GGA-PBEsol gives a neutral S self-interstitial in monoclinic Be2Zn3SSe4 in Cm, monoclinic (30-atom cell, μi = μi(pure element)) a formation enthalpy of 1.33 eV.
HSE predicts that the (100) surface plane of tetragonal Cu2AlBSe4 in I-4, tetragonal (d_slab = 13.4 Å) has a calculated energy band gap of 1.39 eV.